With ωB97M-V/SMD//B3LYP-D4, we obtain for HF-induced splitting of Zr(OH)2F-OZr(OH)3 (ZrO2 model cluster) at its Zr–O bond with H3O⁺ as co-reactant under aqueous conditions (via initial addition of the incoming ligand to the metal, 1 M etchant as a preformed complex, 3 added explicit waters) (remark: this method missed its lab check; the metal has fewer neighbors than in many solids, so may react far more easily than its film; the metal may hold too few waters; ωB97M-V's barriers on metals are below measured ones; forms with a further bridge, which can be much lower, were left out) a gas-phase ΔEel part of the activation Gibbs energy at 25 °C of 84.8 kJ mol⁻¹, a solvation contribution to the Gibbs free energy of activation (implicit solvent, 25 °C) of -25.5 kJ mol⁻¹, a zero-point correction to the Gibbs free energy barrier at 25 °C of -2.6 kJ mol⁻¹, a thermal enthalpy term ΔH‡_therm of the Gibbs energy of activation at 25 °C of -1.2 kJ mol⁻¹ and an entropy correction (-TΔS) to the Gibbs activation energy at 25 °C of 2.9 kJ mol⁻¹.
Calculations on the reaction N-H* + Hf(NO3)4 → N-Hf(NO3)3* + HNO3 at a full inhibitor layer of acetylacetone (enol) (bound by Hacac + NH2* → C5H7O2* + NH3; 3.4 per nm²), less one molecule per cell, on amorphous Si3N4 with 4.3×10¹⁴ cm⁻² NH2 and 4.3×10¹⁴ cm⁻² NH (1.16 nm² supercell) with ωB97M-V//r²SCAN+rVV10 (remark: not checked against measurements; from a constrained structure, not a true saddle; its edge-sharing tetrahedra may be unusually reactive; one patch of a glass that a learned potential made; the slab has a lower form; the true top may be higher) yield a ΔETS (vs. separated reactants) of 1.01 eV, an activation barrier from the adsorbed state of 2.68 eV and an increase in TS energy caused by the inhibitor, relative to the uninhibited surface, each at its best site of 1.80 eV.
With r²SCAN, we obtain for C interstitial migration in monoclinic ZrO2 (P21/c) (path: the lowest for long-range travel within one plane, charge -2) (remark: not checked against measurements) a migration energy of 1.96 eV, a strain derivative of the migration barrier for biaxial strain in the (001) plane (tensile positive) of -134 meV/% and a strain sensitivity of the diffusion (migration) barrier, ∂Em/∂ε, uniaxial stress along [100], tension positive of -49 meV/%.
Calculations on a free-standing (111) film of 5 cation layers cut from monoclinic (P21/c) Hf0.5Zr0.5O2 (Hf and Zr in alternate planes, with 1 HCl taken up on each face per 49 Å² cell) with r²SCAN+rVV10 (remark: not checked against measurements) yield a surface stress σs parallel to the 7.29 Å side of the cell (+ tensile, − compressive) of 4.13 N/m, an in-plane surface stress normal to the 7.29 Å lattice vector (positive = tensile) of 0.84 N/m and an absolute shear surface stress along the 7.29 Å lattice vector of 1.02 N/m.
Calculations on Au on Al's site in α-Al2O3 (R-3c) (charge +2) with PBEsol yield an Au self-force constant along the softest principal axis of 48.2 eV/Å², an intermediate principal value of the onsite force-constant tensor Φii of the gold atom of 53.1 eV/Å² and an on-site force constant of Au along the stiffest direction of 53.1 eV/Å².
With HSE06, we obtain for an O vacancy near the interface of monoclinic HfO2 with its (001) face on amorphous SiO2 (6.0 Å into the amorphous SiO2 from interface 1, total charge 0, reaction: Si-Si + H2 → Si-H + H-Si) (remark: one path at one site in one model; an end point may not be fully relaxed; not checked against measurements) a relative energy of the transition state (zero: separated neutral site and H2 gas molecule) of 2.64 eV and a final-state energy relative to the isolated neutral site and gas-phase H2 of 0.14 eV.
Calculations on Si on Hf's site next to interstitial F in monoclinic HfO2 (P21/c) (charge -1) with r²SCAN yield a mean Bader charge on 3 O atoms at 2.0 Å from the defect centre of -1.50 e, an atoms-in-molecules (AIM) charge of one oxygen atom 2.6 Å from the defect's center of -1.29 e, a mean Bader charge on 3 O atoms at 2.7 Å from the defect centre of -1.27 e, a mean Bader charge on 2 Hf atoms at 3.4 Å from the defect centre of 2.63 e, a mean Bader charge on 2 Hf atoms at 3.5 Å from the defect centre of 2.66 e and an atoms-in-molecules (AIM) charge of one hafnium atom 3.7 Å from the defect's center of 2.65 e.
With r²SCAN+rVV10, we obtain for polar orthorhombic (Pca21) HfO2 with Ce on 6.25% of the cation sites ((111) film at -2% biaxial strain, one quasi-random Hf30Ce2O64 cell, lowest unconstrained path found for polarization reversal in 32 formula units) (remark: not checked against measurements) a polarisation switching barrier of 33.8 meV per formula unit.